According to HSE06 at r²SCAN's lattice, B on Si's site next to F on O's site in alpha-quartz SiO2 (space group P3221) (charge 0, C1 symmetry) has an average distance between the defect B atom and 3 neighboring O atoms of 1.365 Å and a F–Si bond length at the defect of 1.578 Å.